Simulation summary

## Sr₄Sb₂O (I4mm, No. 107)
DFT-r2SCAN results
calculated band gap: 1.3 eV